DFT results

Task: estimate the hybrid DFT (HSE06) result for fluorite-type BaBr₂ (#225).
Answer: calculated direct band gap 5.90 eV

Q: What does hybrid DFT (HSE06) give for RbMgScF₆ (#216)?
A: The calculated direct band gap is 9.23 eV.